Simulation summary

When an O atom (bonded to 2 In and 1 Ga; 2.84 Å from the defect) at an O vacancy holding one H (charge -1; as H on metal; the missing O was bonded to 2 In and 1 Zn; nearest metals Zn at 1.8 Å, In at 2.3 Å, In at 2.3 Å, Ga at 3.2 Å and Ga at 3.7 Å) in amorphous InGaZnO4 of low density (4.75 g/cm³) is calculated with r²SCAN (remark: such values missed their lab check; a learned potential made the glass; metals trap two of the electrons, and in HSE06 such forms are almost never as stable as charge +1), the C_Q (e²qQ/h) of ¹⁷O is 4.52 MHz and the EFG asymmetry parameter η is 0.11.